| crystal | case | theory | remark | result |
|---|---|---|---|---|
| H-terminated Si(001)-(2×1) under −1.5% in-plane strain | reaction H* + H* → H2(g) (recombinative desorption) at the two atoms of one dimer (Si-H and Si-H), 2.29 nm² cell | transition-state theory on RPBE//r²SCAN+rVV10 | r2SCAN+rVV10 missed its lab check on barriers | common logarithm of the reaction rate constant over the barrier (s⁻¹) at T = 400 °C -5.1; common logarithm of the reaction rate constant over the barrier (s⁻¹) at T = 600 °C -0.8; common logarithm of the reaction rate constant over the barrier (s⁻¹) at T = 800 °C 1.8; common logarithm of the reaction rate constant over the barrier (s⁻¹) at T = 1000 °C 3.7 |
| Si(001) 2×1 surface with the first layer replaced by Ge, without co-adsorbates | reaction SiCl2* → SiCl* + Cl* (decomposition of an adsorbed fragment; the group's Cl moves to a surface Ge atom that is bonded to its site) bridging neighbouring atoms of two dimers in one row (Ge and Ge), 2.36 nm² cell | transition-state theory on RPBE//r²SCAN+rVV10 | r2SCAN+rVV10 missed its lab check on barriers; the reference surface relaxed to a lower form | common logarithm of the reaction rate constant over the barrier (s⁻¹) at T = 400 °C 7.9; common logarithm of the reaction rate constant over the barrier (s⁻¹) at T = 600 °C 9.0; common logarithm of the reaction rate constant over the barrier (s⁻¹) at T = 800 °C 9.7; common logarithm of the reaction rate constant over the barrier (s⁻¹) at T = 1000 °C 10.2 |
| α-cristobalite SiO2(101) terminated by 4.9 non-geminal single silanol groups per nm² | reaction O-SiMe3* + NH2 → O-SiMe2(CH2)* + NH3 (hydrogen abstraction by a radical; following O-H* + SiMe3(NMe2) → O-SiMe3* + HNMe2; the grafted Si is bonded to one O of the surface), 1.63 nm² cell | transition-state theory on r²SCAN+rVV10 | not checked against measurements; depends on whether the radical takes a hydrogen bond | log10 k (s⁻¹) for barrier crossing from the adsorbed state, 300 °C 8.5; log10 k (s⁻¹) for barrier crossing from the adsorbed state, 400 °C 9.2 |